First-principles data

HISS run on beta-gallium oxide (#12), calcium–vacancy complex (Ca_{Ga}–V_{O}), on the Ga site with 6 O neighbours at a mean 2.00 Å and the O site with 3 Ga neighbours at a mean 1.87 Å, net spin 1 μB at charge 0 and 0 μB at charge -1, in a metastable form at charge 0 (remark: one charge is never the lowest (negative U); the host also self-traps holes; such barriers missed their lab check, and real ones can be far lower) finished: classical capture barrier from the configuration-coordinate curves (hole capture at charge -1) = 0.50 eV, Marcus capture barrier (hole capture at charge -1) = 0.29 eV
r2SCAN run on corundum (alumina), fluorine–hydrogen complex (F_{O}–H_{i}), net spin 0 μB at charge +2 and 1 μB at charge +1, in a metastable form at charge +2 (remark: one charge is never the lowest (negative U); the pair isn't bound at some charges; one vibration describes it poorly; such barriers missed their lab check, and real ones can be far lower) finished: classical capture barrier from the configuration-coordinate curves (hole capture at charge +1) = 0.09 eV
HSE06 run on monoclinic zirconia (#14), carbon interstitial (C_{i}), net spin 1 μB at charge -1 and 0 μB at charge -2, in a metastable form at charge -2 (remark: one charge is never the lowest (negative U); the host also self-traps holes; such barriers missed their lab check, and real ones can be far lower) finished: classical capture barrier from the configuration-coordinate curves (hole capture at charge -2) = 1.78 eV, Marcus capture barrier (hole capture at charge -2) = 1.35 eV
DD-r²SCAN run on wurtzite gallium nitride (#186), arsenic–fluorine complex (As_{N}–F_{N}), net spin 0 μB at charge +2 and 1 μB at charge +1, in a metastable form at charge +2 (remark: one charge is never the lowest (negative U); one vibration describes it poorly; such barriers missed their lab check, and real ones can be far lower) finished: classical capture barrier from the configuration-coordinate curves (hole capture at charge +1) = 0.42 eV
r2SCAN run on beta-silicon nitride, titanium–vacancy complex (Ti_{Si}–V_{N}), on the N site with 3 Si neighbours at a mean 1.73 Å, net spin 0 μB at charge +3 and 1 μB at charge +2, in a metastable form at charge +3 (remark: one charge is never the lowest (negative U); one charge would lose its carrier to a band; such barriers missed their lab check, and real ones can be far lower) finished: classical capture barrier from the configuration-coordinate curves (hole capture at charge +2) = 0.52 eV
DD-r²SCAN run on wurtzite aluminum nitride (#186), titanium–hydrogen complex (Ti_{Al}–H_{i}), net spin 1 μB at charge +1 and 0 μB at charge 0, in a metastable form at charge +1 (remark: one charge is never the lowest (negative U); such barriers missed their lab check, and real ones can be far lower) finished: classical capture barrier from the configuration-coordinate curves (electron capture at charge +1) = 2.17 eV, classical capture barrier from the configuration-coordinate curves (hole capture at charge 0) = 0.20 eV, Marcus capture barrier (hole capture at charge 0) = 0.06 eV
HISS run on IGZO (InGaZnO4) (#10), fluorine–fluorine complex (F_{O}–F_{i}), with its cations ordered, on the O site with 2 Ga + 2 Zn neighbours at a mean 1.99 Å, net spin 1 μB at charge +1 and 0 μB at charge 0 (remark: such barriers missed their lab check, and real ones can be far lower) finished: classical capture barrier from the configuration-coordinate curves (electron capture at charge +1) = 0.22 eV, Marcus capture barrier (electron capture at charge +1) = 0.41 eV, classical capture barrier from the configuration-coordinate curves (hole capture at charge 0) = 0.04 eV, Marcus capture barrier (hole capture at charge 0) = 0.06 eV
DD-r²SCAN run on 4H-silicon carbide (#186), oxygen–vacancy complex (O_{C}–V_{C}), on the hexagonal site of C and the quasi-cubic site of C, net spin 0 μB at charge 0 and 1 μB at charge -1, in a metastable form at charge 0 (remark: from an extrapolated curve; such barriers missed their lab check, and real ones can be far lower) finished: classical capture barrier from the configuration-coordinate curves (electron capture at charge 0) = 0.00 eV
HISS run on anatase TiO2 (I41/amd), N on O's site, net spin 1 μB at charge +2 and 0 μB at charge +1, in a metastable form at charge +1 (remark: one charge is never the lowest (negative U); it has rearranged away from the named sites; a lower electronic state was found; one vibration describes it poorly; the host also self-traps holes; such barriers missed their lab check, and real ones can be far lower) finished: classical capture barrier from the configuration-coordinate curves (hole capture at charge +1) = 1.22 eV, Marcus capture barrier (hole capture at charge +1) = 0.68 eV
HISS run on monoclinic hafnium oxide, scandium–vacancy complex (Sc_{Hf}–V_{O}), on the O site with 3 Hf neighbours at a mean 2.08 Å, net spin 1 μB at charge 0 and 0 μB at charge -1, in a metastable form at charge -1 (remark: such barriers missed their lab check, and real ones can be far lower) finished: classical capture barrier from the configuration-coordinate curves (electron capture at charge 0) = 0.03 eV, Marcus capture barrier (electron capture at charge 0) = 0.02 eV
HISS run on diamond cubic silicon (#227), bismuth–tellurium complex (Bi_{Si}–Te_{Si}), net spin 1 μB at charge +2 and 0 μB at charge +1 (remark: one charge is never the lowest (negative U); it has rearranged away from the named sites; the pair isn't bound at some charges; one vibration describes it poorly; such barriers missed their lab check, and real ones can be far lower) finished: classical capture barrier from the configuration-coordinate curves (hole capture at charge +1) = 0.03 eV, Marcus capture barrier (hole capture at charge +1) = 0.03 eV
HSE06 run on zinc-blende SiGe (F-43m), B on Si's site next to a vacancy of Si, an ordered alloy, net spin 2 μB at charge -1 and 1 μB at charge -2 (remark: the spin is unsure; the pair isn't bound at some charges; such barriers missed their lab check, and real ones can be far lower) finished: classical capture barrier from the configuration-coordinate curves (electron capture at charge -1) = 0.43 eV, Marcus capture barrier (electron capture at charge -1) = 0.01 eV, Marcus capture barrier (hole capture at charge -2) = 0.57 eV
r2SCAN run on zinc-blende GaAs (F-43m), O on As's site next to interstitial H, net spin 1 μB at charge +1 and 0 μB at charge 0, in a metastable form at charge 0 (remark: one charge is never the lowest (negative U); it has rearranged away from the named sites; one vibration describes it poorly; such barriers missed their lab check, and real ones can be far lower) finished: classical capture barrier from the configuration-coordinate curves (electron capture at charge +1) = 0.09 eV
HISS run on cubic yttrium oxide (#206), nitrogen at the oxygen position (N_{O}), net spin 1 μB at charge +4 and 2 μB at charge +3, in a metastable form at charge +3 (remark: it has rearranged away from the named sites; one charge is never the lowest (negative U); a lower electronic state was found; from an extrapolated curve; such barriers missed their lab check, and real ones can be far lower) finished: classical capture barrier from the configuration-coordinate curves (electron capture at charge +4) = 0.83 eV
HSE06 run on rutile germanium dioxide, zinc at the germanium position (Zn_{Ge}), net spin 3 μB at charge +1 and 2 μB at charge 0 (remark: such barriers missed their lab check, and real ones can be far lower) finished: classical capture barrier from the configuration-coordinate curves (hole capture at charge 0) = 0.13 eV
HISS run on rutile tin dioxide, yttrium at the tin position (Y_{Sn}), net spin 1 μB at charge 0 and 0 μB at charge -1 (remark: such barriers missed their lab check, and real ones can be far lower) finished: classical capture barrier from the configuration-coordinate curves (electron capture at charge 0) = 0.35 eV